Simulation summary

TbPtSn (P-62m) | DFT-PBE (remark: 4f moments left out) | net moment: 0.00 μB per atom
NiUS3 (Pnma) | DFT-r2SCAN | net moment: 0.40 μB per atom
Cd2CoFeO6 (No. 2) | r²SCAN+U | net moment: 0.70 μB per atom
AlAsCa2MnO3 (No. 129) | DFT-r2SCAN | net moment: 0.00 μB per atom
BaPb2TeO6 (R3) | r²SCANh | net moment: 0.00 μB per atom
K2O6TcW (No. 123) | DFT-r2SCAN | net moment: 0.00 μB per atom
Zr6GeSb2 (P-62m) | DFT-PBE | net moment: 0.00 μB per atom
AsLiNa2 (No. 194) | DFT-r2SCAN | net moment: 0.00 μB per atom
MgSc3B2O4 (R3m) | DFT-PBE | net moment: 0.00 μB per atom
F7LaNb (No. 59) | r²SCAN+rVV10 | net moment: 0.00 μB per atom
hexagonal Li2O2 | DFT-r2SCAN | net moment: 0.00 μB per atom
N5Nb3TaY (No. 166) | DFT-r2SCAN | net moment: 0.00 μB per atom